First-principles data

We ran r2SCAN + spin-orbit coupling on Na3Sr3Bi2P (P-62m) and found that its hole-band spin splitting is 0.00 meV and its spin splitting ΔCB is 0.00 meV.